Within PET-MAD-S 1.6 (machine-learned potential), La$_{2}$ZnIn (Pmm2) is found to have a lowest optical phonon at the zone centre (negative if imaginary) of 39.57 cm⁻¹.

Within r²SCAN, Nb2Ni (I4/mcm) is found to have a lowest optical phonon at the zone centre (negative if imaginary) of 87.72 cm⁻¹.

SrBiS$_{2}$Cl (C2/m) was studied in r²SCAN, where its lowest optical phonon at the zone centre (negative if imaginary) equals 21.41 cm⁻¹, its mean electronic relative permittivity equals 5.034 and its long-wavelength refractive index (mean over directions) equals 2.244.

Within r²SCAN, HfPdCuGa2 (I-4m2) is found to have a lowest optical phonon at the zone centre (negative if imaginary) of 79.44 cm⁻¹.

Within PET-OMat-S (machine-learned potential), Li$_{2}$CuAs (F-43m) is found to have a lowest optical phonon at the zone centre (negative if imaginary) of 130.2 cm⁻¹.

Within PET-OMat-S (machine-learned potential), SrAuCuGe$_{2}$ (I-4m2) is found to have a lowest optical phonon at the zone centre (negative if imaginary) of 24.38 cm⁻¹.

Ta$_{2}$Si (I4/mcm) (under uniaxial strain of -1.2% in the [100] direction) was studied in r²SCAN, where its lowest optical phonon at the zone centre (negative if imaginary) equals 107.0 cm⁻¹.

Within r²SCAN, BaZnGe (P6$_{3}$/mmc) (with the lattice vectors of CaZnGe) is found to have a lowest optical phonon at the zone centre (negative if imaginary) of 45.46 cm⁻¹.

Within SevenNet-0 (machine-learned potential), SnAu2Sb (Pm) is found to have a lowest optical phonon at the zone centre (negative if imaginary) of 26.80 cm⁻¹.

Mn2Fe3 (Fmmm) (at 12 GPa) was studied in PET-OMat-S (machine-learned potential), where its lowest optical phonon at the zone centre (negative if imaginary) equals 41.91 cm⁻¹.

Within r²SCAN, ZrCoNi4 (F-43m) (at 2.5 GPa) is found to have a lowest optical phonon at the zone centre (negative if imaginary) of 119.7 cm⁻¹.

Co$_{3}$Cd$_{2}$B$_{2}$ (Cmmm) was studied in PBEsol, where its lowest optical phonon at the zone centre (negative if imaginary) equals 75.79 cm⁻¹.

Within r²SCAN, MgCdZn$_{2}$S$_{4}$ (I-42m) (+1.5% strain along [110], no Poisson relaxation) is found to have a lowest optical phonon at the zone centre (negative if imaginary) of 77.69 cm⁻¹, a mean electronic relative permittivity of 4.973 and a long-wavelength refractive index (mean over directions) of 2.230.

KMg$_{4}$As$_{3}$ (R-3m) was studied in PET-MAD-S 1.6 (machine-learned potential), where its lowest optical phonon at the zone centre (negative if imaginary) equals 70.36 cm⁻¹.

Rb$_{2}$PdF$_{5}$ (P4/mmm) ((100) biaxial strain, ε = -1.2%) was studied in PBEsol, where its lowest optical phonon at the zone centre (negative if imaginary) equals 53.15 cm⁻¹.

Within EAM (force field), MgAg$_{2}$Al$_{2}$ (C2/m) (remark: doubtful: it relaxed to a cell whose proportions differ from the given one's by over 8%) is found to have a lowest optical phonon at the zone centre (negative if imaginary) of 24.26 cm⁻¹.

Within HSE06+D3, ordered HfS$_{1.5}$Se$_{0.5}$ (Pm) ((100) biaxial strain, ε = -0.75%) is found to have a lowest optical phonon at the zone centre (negative if imaginary) of 58.84 cm⁻¹.

Ta$_{2}$Ga (P6$_{3}$/mmc) was studied in vdW-DF3-opt2, where its lowest optical phonon at the zone centre (negative if imaginary) equals -40.17 cm⁻¹.

Within PET-OMAD-S (machine-learned potential), CsScSSe (R3m) is found to have a lowest optical phonon at the zone centre (negative if imaginary) of 64.64 cm⁻¹, a mean lattice thermal conductivity at 300 K of 3.036 W/(m K), a lattice thermal conductivity across the c axis at 300 K of 3.336 W/(m K), a lattice thermal conductivity along the c axis at 300 K of 2.436 W/(m K) and a mean lattice thermal conductivity at 300 K with a single isotope of each element of 3.061 W/(m K).

Cu$_{2}$AlBS$_{4}$ (I-4) ((001) biaxial strain, ε = +0.8%) was studied in HSE06, where its lowest optical phonon at the zone centre (negative if imaginary) equals 83.76 cm⁻¹.

Ga4PAsSb2 (R3m) was studied in PBEsol, where its lowest optical phonon at the zone centre (negative if imaginary) equals 38.15 cm⁻¹.

ordered ZnS$_{0.8}$Te$_{0.2}$ (R3m) was studied in r²SCAN, where its lowest optical phonon at the zone centre (negative if imaginary) equals 37.89 cm⁻¹.

TaCo$_{2}$In (Fm-3m) (with the lattice vectors of TaRu$_{2}$In) was studied in MACE-MPA-0 (machine-learned potential), where its lowest optical phonon at the zone centre (negative if imaginary) equals 117.0 cm⁻¹.

MgCdSTe (P3m1) (+1% uniaxial strain along [0001]) was studied in PBEsol+D3(BJ), where its lowest optical phonon at the zone centre (negative if imaginary) equals 34.39 cm⁻¹.